Simulation summary

Calculations on RuPtNi2Ge4 (space group Pm) (+2.4% biaxial strain in the (001) plane) with r²SCAN yield a density of states within about 0.2 eV of the Fermi level of 0.286 states/eV per atom.
Calculations on α-Sr2VO4 (space group I4/mmm) with WC yield a density of states within about 0.2 eV of the Fermi level of 0.316 states/eV per atom, a spin polarisation near the Fermi level of 83.03 % and a largest spin moment on one atom of 0.719 μB.
With PBE+D3(BJ), we obtain for NbSe4W (space group P-6m2, #187) ((0001)-plane biaxial strain: -3.6%) a density of states within about 0.2 eV of the Fermi level of 0.531 states/eV per atom, an energy relative to the unstrained cell of 37.78 meV/atom and a mean in-plane stress, positive in tension of -8.621 GPa.
With r²SCAN, we obtain for ZrPdSi2 (space group Pmc21) a density of states within about 0.2 eV of the Fermi level of 0.475 states/eV per atom.
With rev-vdW-DF2, we obtain for HgPbS2 (space group Amm2, #38) a density of states within about 0.2 eV of the Fermi level of 0.343 states/eV per atom and a mean Fermi velocity of 3.806 10⁵ m/s.
With rev-vdW-DF2, we obtain for Cl4MoZr (space group P2/m, #10) a density of states within about 0.2 eV of the Fermi level of 0.323 states/eV per atom.
Calculations on Co2Ni (space group Cm, #8) (uniaxial strain ∥ [001]: +2%) with vdW-DF-cx yield a density of states within about 0.2 eV of the Fermi level of 0.976 states/eV per atom, a spin polarisation near the Fermi level of -68.52 % and a largest spin moment on one atom of 1.625 μB.
Calculations on CoPtAl (space group P3m1) with WC yield a density of states within about 0.2 eV of the Fermi level of 0.824 states/eV per atom, a mean Fermi velocity of 3.289 10⁵ m/s, a spin polarisation near the Fermi level of -19.80 % and a largest spin moment on one atom of 0.552 μB.